crystal; symmetry; case; theory; remark; result
CoSi2; -; (331) surface, fluorite structure, unreconstructed, terrace ending in a whole Si-Co-Si layer, vicinal to (111), lowest-energy edge termination in PBEsol at midway chemical potentials, whose least coordinated atom is Co with 6 neighbours, stoichiometric; LDA on rescaled PBEsol geometries; not checked against measurements; E_surf 2.04 J m-2
m-HfO2 (-111) slab in vacuum (P21/c, 10 cation layers); -; unpassivated; r²SCAN on r²SCAN+rVV10 geometries; not checked against measurements; "E_surf (mean of both faces) 1.26 J m-2; E_rel (reference: bulk monoclinic P21/c) 170.9 meV per cation; vacuum-level difference ΔE_vac between the two sides (absolute value) 0.00 eV"
t-Hf0.5Zr0.5O2 (100) slab in vacuum (P42/nmc, 16 cation layers); -; indexed with a = 3.6 Å, b = 3.6 Å, c = 5.2 Å, alternating Hf/Zr layers, no adsorbates; LDA on r²SCAN+rVV10 geometries; not checked against measurements; "E_surf (mean of both faces) 1.56 J m-2; E_rel (reference: bulk monoclinic P21/c) 310.3 meV per cation; parent-crystal ΔE vs. bulk monoclinic (P21/c) 84.5 meV per cation; vacuum-level difference ΔE_vac between the two sides (absolute value) 0.00 eV"
a free-standing (110) film of 4 cation layers cut from cubic (fluorite, Fm-3m) CeO2; -; bare; one-shot HSE06 on r²SCAN+rVV10 orbitals and geometries; not checked against measurements; "E_surf (mean of both faces) 1.11 J m-2; energy relative to the bulk cubic (fluorite, Fm-3m) phase 723.9 meV per cation"
t-ZrO2 (101) slab in vacuum (P42/nmc, 5 cation layers); -; Miller indices referred to a 3.6 × 3.6 × 5.2 Å cell, 1 H2O adsorbed per 45 Å² surface cell on each side; PBEsol on r²SCAN+rVV10 geometries; the same calculation in r2SCAN+rVV10 missed its lab check; "E_surf (mean of both faces, relative to the crystal and free H2O at 0 K) 0.63 J m-2; total-energy change on adsorption per H2O added to the pristine slab (negative if stabilizing) -1.594 eV"
WSi2 (tungsten disilicide); -; (2 2 -1) facet, C11b structure, unreconstructed, vicinal to (110), second lowest-energy edge termination in PBEsol at midway chemical potentials, whose least coordinated atom is Si with 5 neighbours, stoichiometric; DFT (PBEsol); not checked against measurements; E_surf 2.67 J m-2
CuAl; C2/m; (110) surface plane, outer planes as cut: Al/Cu/Al/Cu at depths of 0.0/0.5/0.8/1.0 Å, axes: 12.1 × 4.1 × 6.9 Å; optB88-vdW//rev-vdW-DF2; not checked against measurements; E_surf (at mid-range chemical potentials) 1.48 J m-2
a free-standing (101) film of 6 cation layers cut from rutile (P42/mnm) TiO2; -; 2×1 cell, with 2 × (O added as a peroxide) on each face per 50 Å² cell; PBEsol on r²SCAN+rVV10 geometries; not checked against measurements; "E_surf (mean of both faces, relative to the crystal and free O2 at 0 K) 1.21 J m-2; peroxide formation energy per added O, referenced to the clean slab and O2 (negative = exothermic) 0.130 eV; vacuum-level difference ΔE_vac between the two sides (absolute value) 0.00 eV"